| compound | space group | case | functional | remark | result |
|---|---|---|---|---|---|
| Zr3Al | Pm-3m | - | RPBE | not checked against measurements | Fermi surface area summed over both spins 20.5 Å⁻²; mean Fermi velocity 3.90 ×10⁵ m/s; density of states at the Fermi level 0.726 states/(eV atom) |
| aqueous Si(OSiH3)(OH)2-OH + HF2⁻ reaction (Si–O cleavage, SiO2 cluster model) | - | 3 further explicit waters, etchant at 1 mol/L, associative path | r2SCAN-D4/SMD//B3LYP-D4 | this method missed its lab check | Gibbs energy of the product complex relative to the separated reactants (25 °C) -8.8 kJ/mol |